Simulation summary

Compound & Symmetry & System & Theory & ΔH$_{sol}$(Cu) [eV] & Copper solution energy E$_{sol}$ at saturation [eV] & V(cell with one Cu solute) − V(pristine cell) [Å³] & Excess of the dissolution enthalpy at saturation over its element-referenced value [eV] \\
\hline
TiTa$_{5}$C$_{2}$N & #8 & single copper impurity atom & r²SCAN & 2.60 & 2.75 & -0.8 & 0.15 \\
Hf$_{4}$MoC$_{5}$ & #12 & single copper impurity atom & r²SCAN & 1.99 & 1.99 & 9.6 & 0.00 \\
Ti$_{3}$N$_{2}$ & #70 & single copper impurity atom & r²SCAN & 2.74 & 2.76 & 0.4 & 0.02 \\
HfZrCN & #160 & single copper impurity atom & r²SCAN & 2.11 & 2.11 & -0.5 & 0.00 \\
Co$_{2}$TiSi & #225 & single copper impurity atom & r²SCAN & 0.22 & 0.22 & -1.1 & 0.00 \\
Sc$_{2}$HfZrCN$_{3}$ & #160 & single copper impurity atom & r²SCAN & 2.91 & 2.91 & 0.8 & 0.00 \\
TiMoBC & #63 & single copper impurity atom & r²SCAN & 1.92 & 1.92 & 7.5 & 0.00 \\
Re$_{2}$Si$_{3}$ & #139 & single copper impurity atom & r²SCAN & 0.15 & 0.15 & -0.5 & 0.00 \\
ScZr$_{2}$N$_{3}$ & #71 & single copper impurity atom & r²SCAN & 1.32 & 1.32 & 0.0 & 0.00 \\
HfTi$_{2}$N$_{2}$ & #71 & single copper impurity atom & r²SCAN & 2.62 & 2.71 & 0.4 & 0.09 \\
NpCoC & #131 & single copper impurity atom & r²SCAN & 0.14 & 0.16 & 1.0 & 0.02 \\